Calculated properties

With DFT (r2SCAN), we obtain for monoclinic Sr<sub>2</sub>ScSbO<sub>6</sub> an elastic shear modulus of 88 GPa and a Young's modulus of 224 GPa.
With DFT (r2SCAN), we obtain for A15 Nb<sub>3</sub>Al an elastic shear modulus of 32 GPa and a Young's modulus of 90 GPa.